Computed values

Compound; Symmetry; Functional; Remark; Formation energy per atom [eV/atom]
NaTaP2; R-3m; DFT (r2SCAN); -; -0.63
C2 Re1; P6₃/mmc; r2SCAN+SOC; doubtful: it includes the strain energy of another functional's geometry; 1.41
MoVC2; R3m; DFT (PBEsol); -; 0.29
Ta1 W7; Im3̄m; DFT (PBE); -; -0.05